DFT results

Calculations on a surface Al atom (bonded to 3 O, and to F of the adsorbate; 0.3 Å above the adsorbate-free surface's top heavy atom) beside intact adsorbed WF6 on bare alpha-Al2O3 (0001) (adsorbate coverage of 0.73 per nm²) with r²SCAN+rVV10 (remark: partly dissociated, with a bond stretched by over 18%; at best metastable, as a reacted form is lower; a bond of the surface opens) yield a d_min(Al–O) of 1.72 Å, a longest Al–O bond of 1.73 Å and a r(Al_surf–F_ads) of 1.80 Å.